DFT results

CuHg2InTe4 (space group Cm) (ε_biax = +2.4% in the (010) plane) was studied in MACE-MPA-0 (machine-learned potential), where its E_strain equals 7.287 meV/atom and its mean in-plane stress σ_∥ (positive = tensile) equals 1.422 GPa. Within PET-MAD-S 1.6 (machine-learned potential), K2Cu2SeS (space group C2/m) is found to have a bulk modulus B_0 of 40 GPa.